Simulation summary

## Ga$_4$AsBi$_3$ (P-43m), neutral Bi-on-As antisite, 32-site supercell, all Δμ = 0 relative to the elemental phases
PET-OMat-S (machine-learned potential) results
defect formation enthalpy ΔH$_f$: 0.48 eV

## BaPt$_4$Al$_6$ (P-6m2), neutral vacancy on the Al sublattice (12-fold site), 33-site supercell, all Δμ = 0 relative to the elemental phases
r2SCAN meta-GGA results
defect formation enthalpy ΔH$_f$: 2.03 eV